First-principles data

amorphous InGaZnO4 of low density (4.75 g/cm³), O atom (bonded to 1 In, 1 Ga and 1 Zn; to 3 In and 1 Zn without the defect; 3.37 Å from the defect) at interstitial H (charge -1; as a hydroxyl; nearest metals Zn at 2.3 Å, In at 2.6 Å, In at 2.7 Å, In at 2.8 Å and Ga at 2.9 Å) by r2SCAN (remark: not checked against measurements; a learned potential made the glass; metals trap two of the electrons, and in HSE06 such forms are almost never as stable as charge +1; includes a lasting rearrangement of the glass; without the cell's charged background, about 0.2 eV higher per unit of positive charge; with the core hole its sign may differ) → initial-state O 1s binding energy relative to the average for oxygen in the defect-free film -0.11 eV, O 1s binding energy shift in the initial-state approximation, relative to the same atom without the defect -0.75 eV